Formula, Space group, Method, Debye temperature ΘD from the average sound velocity [K]
Lu4P3Sb, "Cmmm, No. 65", r²SCAN, 315.4